First-principles data

At the hybrid DFT (HSE06) level, Ba2WS5 (space group I4mm) shows a theoretical band-gap energy of 1.20 eV.
At the hybrid DFT (HSE06) level, KPbMn2Br8 (space group P-3) shows a theoretical band-gap energy of 0.13 eV.
According to hybrid DFT (HSE06), KBe2F5 (space group C2) has a theoretical band-gap energy of 9.74 eV.
According to hybrid DFT (HSE06), AgNiGaF6 (space group P-31c) has a theoretical band-gap energy of 4.32 eV.
At the hybrid DFT (HSE06) level, RbTlOsF6 (space group P312) shows a theoretical band-gap energy of 2.24 eV.
According to hybrid DFT (HSE06), Y2Pt2S7 (space group Fd-3m) has a theoretical band-gap energy of 1.05 eV.
According to GW (G₀W₀@r²SCAN), Ga2Ge2O7 (space group C2/m) has a theoretical band-gap energy of 5.31 eV.
According to hybrid DFT (HSE06), WFeSn (space group F-43m) has a theoretical band-gap energy of 0.87 eV.
At the DFT (r2SCAN) level, Mn7ZnN2 (space group P4/mmm) shows a theoretical band-gap energy of 0.00 eV.
At the hybrid DFT (HSE06) level, CaAg2CrF8 (space group P2/m) shows a theoretical band-gap energy of 0.64 eV.
According to hybrid DFT (HSE06), CuCrW2O8 (space group C2/c) has a theoretical band-gap energy of 1.64 eV.
According to r²SCAN+U, MgTiW(PO4)3 (space group Cc) has a theoretical band-gap energy of 1.06 eV.